Simulation summary

Q: What does DFT-r2SCAN give for substitutional Mg on an Ga site with added H near the amorphous SiO2/amorphous InGaZnO4 interface (2.7 Å into the amorphous InGaZnO4 from interface 1) (remark: one site in one model; one charge is only metastable; the glass itself may hold the carrier; the same calculation in HSE06 missed its lab check)?
A: The trap energy ET − EV for the +1/0 transition, with respect to the a-InGaZnO4 valence band is -0.27 eV.

Task: estimate the DFT-HSE06 result for interstitial O near the interface of amorphous Al2O3 on amorphous InGaZnO4 (1.5 Å into the amorphous InGaZnO4 from interface 2, bonded to 1 In + 2 O at charge +2, bonded to 1 Al + 1 Ga + 1 In + 1 Zn at charge -2) (remark: one site in one model; a metastable level; includes a wider rearrangement of the stack; not converged with the cell's size; its depth differs with its charge; this method missed its lab check).
Answer: trap energy ET − EV for the -1/-2 transition, with respect to the a-InGaZnO4 valence band 1.10 eV, Ec − E(-1/-2), amorphous InGaZnO4 1.52 eV, trap energy ET − EV for the -1/-2 transition, with respect to the a-Al2O3 valence band 0.98 eV and Ec − E(-1/-2), amorphous Al2O3 4.46 eV

Task: estimate the TASK result for C on O's site near the interface of amorphous HfO2 on amorphous InGaZnO4 (3.1 Å into the amorphous InGaZnO4 from interface 1) (remark: one site in one model; a metastable level in HSE06; the glass itself may hold the carrier; includes a wider rearrangement of the stack; its depth differs with its charge; the same calculation in HSE06 missed its lab check).
Answer: trap energy ET − EV for the +4/+3 transition, with respect to the a-InGaZnO4 valence band 2.27 eV and trap energy ET − EV for the +3/+2 transition, with respect to the a-InGaZnO4 valence band 2.07 eV